Calculated properties

Within r2SCAN, the 193Ir Mössbauer spectrum of Hf3Ir6Si5 (space group Pmmn, No. 59) is found to have an average isomer shift relative to Ir metal of 0.06 mm/s.
Within r2SCAN, the 193Ir Mössbauer spectrum of Ca5Cu2Ir2O12 (space group P1) is found to have an average isomer shift relative to Ir metal of 0.15 mm/s.
The 193Ir Mössbauer spectrum of Zr2MnIr3Si4 (space group P-4m2) was studied in r2SCAN, where its average isomer shift relative to Ir metal equals 0.95 mm/s.
The 193Ir Mössbauer spectrum of Ca2RhIr3Sb4 (space group P-4m2) was studied in r2SCAN, where its average isomer shift relative to Ir metal equals -0.24 mm/s.